First-principles data

crystal, space group, case, method, cleavage energy [J/m2]
HfSHBr, R3m, "sheet, 2 layers", rev-vdW-DF2, 0.47